First-principles data

When Ir(CH2CHCH2)(CO)3 + Si2H6 → IrH(CO)3 + CH2CHCH2SiH2SiH3 (gas-phase ligand exchange) is calculated with transition-state theory with Eckart tunneling on r2SCAN-D4//ωB97X-D3(BJ) (remark: not checked against measurements; part of the path wasn't followed, so the barrier may be higher; one step's saddle wasn't found in DFT), the log₁₀ of the second-order rate constant (cm³ molecule⁻¹ s⁻¹) in the infinite-pressure limit at 100 °C is -27.9, the log₁₀ of the second-order rate constant (cm³ molecule⁻¹ s⁻¹) in the infinite-pressure limit at 200 °C is -25.1, the log₁₀ of the second-order rate constant (cm³ molecule⁻¹ s⁻¹) in the infinite-pressure limit at 300 °C is -23.3 and the log₁₀ of the second-order rate constant (cm³ molecule⁻¹ s⁻¹) in the infinite-pressure limit at 400 °C is -21.9.

We ran transition-state theory with Eckart tunneling on CCSD(T)//ωB97X-D3(BJ) on the gas-phase insertion reaction of SiH2 with SiH(CH3)3 giving CH3SiH2SiH(CH3)CH3 (remark: the same calculation in ωB97M-V missed its lab check on rates; may be far slower at low pressure) and found that its log₁₀ of the second-order rate constant (cm³ molecule⁻¹ s⁻¹) in the infinite-pressure limit at 100 °C is -21.2, its log₁₀ of the second-order rate constant (cm³ molecule⁻¹ s⁻¹) in the infinite-pressure limit at 200 °C is -19.7, its log₁₀ of the second-order rate constant (cm³ molecule⁻¹ s⁻¹) in the infinite-pressure limit at 300 °C is -18.6 and its log₁₀ of the second-order rate constant (cm³ molecule⁻¹ s⁻¹) in the infinite-pressure limit at 400 °C is -17.9.

We ran transition-state theory with Eckart tunneling on PW6B95-D3(BJ)//ωB97X-D3(BJ) on the gas-phase reaction Ru(EtCp)(dmpd) + C6H5OH → Ru(OC6H5)(EtCp) + Hdmpd (second reactant: a molecular model of a phenolic hydroxyl; surface modeled: an oxidised carbon mask, or a resist; Hdmpd: 2,4-dimethyl-1,3-pentadiene, dmpd: 2,4-dimethylpentadienyl) (remark: not checked against measurements; part of the path wasn't followed, so the barrier may be higher) and found that its log₁₀ of the second-order rate constant (cm³ molecule⁻¹ s⁻¹) in the infinite-pressure limit at 100 °C is -26.7, its log₁₀ of the second-order rate constant (cm³ molecule⁻¹ s⁻¹) in the infinite-pressure limit at 200 °C is -24.2, its log₁₀ of the second-order rate constant (cm³ molecule⁻¹ s⁻¹) in the infinite-pressure limit at 300 °C is -22.8 and its log₁₀ of the second-order rate constant (cm³ molecule⁻¹ s⁻¹) in the infinite-pressure limit at 400 °C is -21.8.

We ran transition-state theory with Eckart tunneling on ωB97M-V//ωB97X-D3(BJ) on the gas-phase protolysis TiCl4 + HN(CH3)2 → Ti(N(CH3)2)Cl3 + HCl (remark: this method missed its lab check on rates) and found that its log₁₀ of the second-order rate constant (cm³ molecule⁻¹ s⁻¹) in the infinite-pressure limit at 100 °C is -20.8, its log₁₀ of the second-order rate constant (cm³ molecule⁻¹ s⁻¹) in the infinite-pressure limit at 200 °C is -19.4, its log₁₀ of the second-order rate constant (cm³ molecule⁻¹ s⁻¹) in the infinite-pressure limit at 300 °C is -18.4 and its log₁₀ of the second-order rate constant (cm³ molecule⁻¹ s⁻¹) in the infinite-pressure limit at 400 °C is -17.7.